First-principles data

According to DFT (PBEsol), La2AlGaO6 in R-3 has an εs of 29.8.
At the r2SCAN meta-GGA level, the neutral point defect V_Ca in CaHfNi2C2 in P-4m2, No. 115 (24-atom cell, from the pure elements) shows a formation energy E_f of 4.06 eV.
At the DFT-LDA level, HfNbSe4 in P2/m, No. 10 (remark: doubtful: it includes the strain energy of another functional's geometry) shows a heat of formation of -1.06 eV atom⁻¹.
At the DFT (PBEsol) level, the (101) facet of fct iron platinum (6.5 Å film) shows a work function Φ of 5.14 eV.
At the revPBE level, Ta2WPtSi2Ge2 in Pm (remark: doubtful: it includes the strain energy of another functional's geometry) shows a formation energy referenced to the Pm phases of Ta2WPtSi4 and Ta2WPtGe4 of 18.59 meV atom⁻¹.
At the DFT (PBE) level, the (11-20) facet of ordered Zr0.5Ti0.5C in R-3m, No. 166 (9.6 Å film) shows a work function Φ of 3.42 eV.
According to PET-OMat-S (machine-learned potential), the (100) facet of RuGa3 in P42/mnm, No. 136 (12.8 Å film) has an E_surf of 1.75 J/m^2.
According to DFT (PBE), LiAgSnAs2 in P-4m2, No. 115 has a D(E) averaged from about 0.4 eV below to about 0.4 eV above EF of 0.166 states/eV per atom.